DFT results

PBE0-D3(BJ) run on gas-phase reaction Ru(iPr-amd)2(CO)2 → Ru(iPr-amd)(CO)2 + iPr-amd, iPr-amd: N,N'-diisopropylacetamidinato finished: r_min(Ru–N), leaving ligand, reactant = 2.091 Å, longest ruthenium-nitrogen distance to the departing ligand in the reactant = 2.142 Å, total Mayer-Wiberg bond order to the leaving ligand = 0.82, Bader fragment charge of the leaving ligand before dissociation = -0.42 e, unrelaxed electronic dissociation energy = 448 kJ mol⁻¹
PW6B95-D3(BJ)//ωB97X-D3(BJ) run on the product complex of the gas-phase ligand exchange ZnCl2 + AlI3 → ZnClI + AlClI2, singlet (remark: not checked against measurements) finished: H_rel (298 K, separated reactants as zero) = -164.2 kJ mol⁻¹
r²SCAN+rVV10 run on tetragonal P42/nmc ZrO2 with Ge substituting 6.25% of the cations, in-plane cell vectors of the polar phase's (111) plane scaled by -1% biaxial strain, own orientation of lowest energy, one special quasi-random Zr30Ge2O64 cell finished: effective coordination number (ECN) of Ge = 4.0, mean interatomic distance from Ge to its bonded neighbors = 1.792 Å, effective coordination number (ECN) of Zr = 6.5, mean interatomic distance from Zr to its bonded neighbors = 2.140 Å, effective coordination number (ECN) of O = 3.0, mean interatomic distance from O to its bonded neighbors = 2.101 Å
transition-state theory on r²SCAN-D4//PBE0-D3(BJ) run on gas-phase reaction PH2(vinyl) → PH3 + C2H2 (remark: not checked against measurements) finished: lg(k∞/s⁻¹) at T = 200 °C = -21.0, lg(k∞/s⁻¹) at T = 300 °C = -15.0, lg(k∞/s⁻¹) at T = 400 °C = -10.8
transition-state theory on ωB97M-V//PBE0-D3(BJ) run on the gas-phase reaction BCl2(NHiPr) → BHCl2 + HN=CMe2 (remark: not checked against measurements) finished: lg(k∞/s⁻¹) at T = 200 °C = -11.3, lg(k∞/s⁻¹) at T = 300 °C = -7.0, lg(k∞/s⁻¹) at T = 400 °C = -4.0
PBE0-D3(BJ)//ωB97X-D3(BJ) run on gas-phase electron-impact dissociative ionization e + Ge2H6 → GeH3⁺ + GeH3 + 2e (remark: not checked against measurements) finished: 0 K thermochemical threshold energy = 10.94 eV
r²SCAN+rVV10 run on polar o-HfO2 with 12.5% of the cations replaced by Al and 3.12% of the O sites left vacant as compensation, single-domain (111) epitaxial film at -2% in-plane biaxial strain, single Hf28Al4O62 SQS, 1 ∥ long axis, 3 ∥ polarization defined relative to the fluorite phase (remark: not checked against measurements; a more distorted form of the stress-free polar phase is lower) finished: second-order elastic constant C44 = 80 GPa, second-order elastic constant C55 = 49 GPa, second-order elastic constant C66 = 105 GPa
PBEsol + defect scattering theory run on AlOs (space group Pm-3m, #221), Cl interstitial defect (Cl_i) (remark: not checked against measurements; spin-orbit coupling would change it) finished: specific residual resistivity (dilute limit) = 5.01 μΩ cm per at.%
PBE0-D3(BJ)//ωB97X-D3(BJ) run on the gas-phase dissociation ZrF4(NH3) → ZrF3(NH3) + F (remark: not checked against measurements) finished: energy required to break the bond at T = 0 K = 6.61 eV
optB88-vdW//rev-vdW-DF2 run on the reaction WOF3* → WOF2* + F* on Si-terminated tetragonal WSi2(112) (remark: the same calculation in rev-vdW-DF2 missed its lab check; no saddle, as the path falls straight to the products; the top lies below the separated reactants or products) finished: maximum energy along the proposed reaction path, relative to the adsorbed reactant = -0.07 eV
ωB97X-D3(BJ) run on gaseous RhCl3⁺, quartet, cation of: rhodium trichloride (remark: a ground state's spin is unsure) finished: Hirshfeld charge on Rh = 0.67 e, Hirshfeld q_min(Cl) = 0.08 e, most positive Cl net atomic charge by Hirshfeld partitioning = 0.17 e, Hirshfeld N_α − N_β for the Rh atom = 1.67, minimum stockholder (Hirshfeld) spin population at an individual Cl atom = 0.44, max. Hirshfeld spin on any one Cl atom = 0.46
ωB97M-V//ωB97X-D3(BJ) run on the gas-phase dissociative ionization e⁻ + InF3(NHMe2) → InF3⁺ + HNMe2 + 2 e⁻ (remark: not checked against measurements) finished: 0 K thermochemical threshold energy = 14.60 eV